First-principles data

[HSE06] MgGeₓSi₁₋ₓAs₂ (x = 0.25) in I4̄2d, chemically disordered alloy: theoretical bowing parameter b of the energy gap = 0.01 eV
[HSE06] SnSe₁₋ₓTeₓ (x = 0.9) in Pnma, chemically disordered alloy: theoretical bowing parameter b of the energy gap = -0.23 eV
[HSE06] (InₓLu₁₋ₓ)₂O₃ (x = 0.75) in Ia3̄, chemically disordered alloy: theoretical bowing parameter b of the energy gap = 0.42 eV
[HSE06] CuGaₓB₁₋ₓSe₂ (x = 0.875) in I4̄2d, chemically disordered alloy: theoretical bowing parameter b of the energy gap = 0.90 eV
[HSE06] MgGe0.625Si0.375As2 in I-42d, random alloy: theoretical bowing parameter b of the energy gap = 0.27 eV
[HSE06] MgGeₓSi₁₋ₓAs₂ (x = 0.875) in I4̄2d, chemically disordered alloy: theoretical bowing parameter b of the energy gap = 0.26 eV
[HSE06] ZnGeₓSi₁₋ₓAs₂ (x = 0.107) in I4̄2d, chemically disordered alloy: theoretical bowing parameter b of the energy gap = -0.01 eV
[HSE06] CuAl0.107B0.893Se2 in I-42d, random alloy: theoretical bowing parameter b of the energy gap = -0.05 eV